DFT results

Crystal; System; Functional; Average volume per cation in the transition-state structure [Å3]; c/a ratio at the transition state; Calculated band gap (at the transition state) [eV]
wurtzite GaN with substitutional Mg on 18.8% of cations, charge-compensated by N vacancies on 6.25% of the N sublattice; zero stress, single Ga₃₉Mg₉N₄₅ SQS, lowest-energy unconstrained switching path found, 48 f.u. reversed; r2SCAN+rVV10; 24.27; 1.644; 0.78